Formula & Case & Method & Remark & Result \\
\hline
a-HfO$_{2}$ with an OH site density of 6.7 sites/nm² & reaction O-[C3H9Si]* + ZnEt2 → O-ZnEt* + [C3H9Si]Et (ZnEt2 = diethylzinc) at a full inhibitor layer of (dimethylamino)trimethylsilane (bound by SiMe3(NMe2) + H* → SiC3H9* + C2H7N; 2.5 per nm²), less one molecule per cell,, in-plane cell area 1.19 nm² & r2SCAN+rVV10 & not checked against measurements; one patch of a glass that a learned potential made & transition-state level, with the zero of energy at the separated reactants 1.06 eV; ΔE‡ (from the adsorbed state) 2.04 eV; ΔE$_{r}$ for forming the adsorbed products from the non-interacting reactants -0.35 eV; reaction energy from the separated reactants to the separated products 0.06 eV \\
clean (100)-oriented TiN surface & reaction [C8H17S]* + Mo(CO)6 → [C8H17S]Mo(CO)5* + CO at a full inhibitor layer of 1-octanethiol (bound by OctSH → C8H17S* + ½ H2; 5.6 per nm²), less one molecule per cell,, in-plane cell area 1.78 nm² & rev-vdW-DF2//r2SCAN+rVV10 & not checked against measurements; from a constrained structure, not a true saddle; the reference layer relaxed to a lower form & transition-state level, with the zero of energy at the separated reactants 3.05 eV \\
clean (0001) facet of Ru & reaction RuO4 → RuO3* + O* at a full inhibitor layer of diethyl sulfide (bound by Et2S → C2H5S* + C2H5*; 2.5 per nm²), less one molecule per cell,, in-plane cell area 1.57 nm² & rev-vdW-DF2//r2SCAN+rVV10 & not checked against measurements; from a constrained structure, not a true saddle; the inhibitors move aside, over an unknown barrier & transition-state level, with the zero of energy at the separated reactants -4.19 eV; ΔE$_{TS}$, inhibited minus uninhibited surface, each at its best site 0.34 eV \\
clean (100) facet of Cu & reaction [C4H9S]* + MoCl5 → Cl* + [C4H9S]MoCl4 at a full inhibitor layer of butanethiol (bound by BuSH → C4H9S* + ½ H2; 5.9 per nm²), in-plane cell area 1.01 nm² & rev-vdW-DF2//r2SCAN+rVV10 & not checked against measurements; a lower path may exist; an inhibitor lifts off the surface, over an unknown barrier; from a constrained structure, not a true saddle; includes a rearrangement of the surface; other bonds change too; the top may be a constrained point on the way into the layer & transition-state level, with the zero of energy at the separated reactants 0.84 eV \\
amorphous SiO2 with 4.1 OH per nm² & reaction [C10H22Si]H* + RuO4 → [C10H22Si]ORuO2(OH)* at a full inhibitor layer of (dimethylamino)dimethyl(octyl)silane (bound by SiMe2(nOct)(NMe2) + H* → SiC10H23* + C2H7N; 2.8 per nm²), 1.45 nm² cell & r2SCAN+rVV10 & not checked against measurements; one patch of a glass that a learned potential made; the reference layer relaxed to a lower form; the slab has a lower form & transition-state level, with the zero of energy at the separated reactants 0.45 eV; ΔE‡ (from the adsorbed state) 1.10 eV; ΔE$_{r}$ for forming the adsorbed products from the non-interacting reactants -1.34 eV \\
amorphous Al2O3 with 7.2 OH per nm² & reaction [C8H17O3P]H* + MoCl5 → [C8H17O3P]MoCl4* + HCl at a full inhibitor layer of octylphosphonic acid (bound by OctPO3H2 → OctPO3H2*; 4.5 per nm²), less one molecule per cell,, 1.11 nm² cell & rev-vdW-DF2//r2SCAN+rVV10 & not checked against measurements; from a constrained structure, not a true saddle; one patch of a glass that a learned potential made; the products lie above the transition state; the reference layer relaxed to a lower form; the slab has a lower form & transition-state level, with the zero of energy at the separated reactants -0.49 eV \\
clean (110) facet of W & reaction Mo(cht)(CO)3 → Mo(cht)(CO)2* + CO* (Mo(cht)(CO)3 = tricarbonyl(cycloheptatriene)molybdenum) at a full inhibitor layer of butanal (bound by butanal → C4H7O* + ½ H2; 4.0 per nm²), in-plane cell area 1.48 nm² & rev-vdW-DF2//r2SCAN+rVV10 & not checked against measurements; from a constrained structure, not a true saddle; the inhibitors move aside, over an unknown barrier & transition-state level, with the zero of energy at the separated reactants 1.55 eV; ΔE‡ (from the adsorbed state) 1.99 eV; ΔE$_{TS}$, inhibited minus uninhibited surface, each at its best site 6.77 eV \\
clean (110) facet of Mo & reaction Mo(CO)6 → Mo(CO)5* + CO* at a full inhibitor layer of butanethiol (bound by BuSH → C4H9S* + ½ H2; 5.9 per nm²), less one molecule per cell,, in-plane cell area 1.54 nm² & rev-vdW-DF2//r2SCAN+rVV10 & not checked against measurements; the inhibitors move aside, over an unknown barrier; the top may be a constrained point on the way into the layer; the top of the way in, as none of the reaction's own was located & transition-state level, with the zero of energy at the separated reactants 1.40 eV; ΔE$_{TS}$, inhibited minus uninhibited surface, each at its best site 6.03 eV \\
wurtzite CoO(0001) with 5.7 bridging OH per nm² (a model of native cobalt oxide) & reaction MoO2Cl2 → MoO2Cl* + Cl* at a full inhibitor layer of 3-hexyne (bound by hexyne + H* → C6H11*; 2.8 per nm²), less one molecule per cell,, in-plane cell area 1.40 nm² & optB88-vdW//r2SCAN+rVV10 & not checked against measurements; a lower path may exist; a surface atom is drawn up, over an unknown barrier; the reference layer relaxed to a lower form; the top may be a constrained point on the way into the layer; this method nearly closes the oxide's gap & transition-state level, with the zero of energy at the separated reactants -0.27 eV; ΔE$_{TS}$, inhibited minus uninhibited surface, each at its best site 2.01 eV \\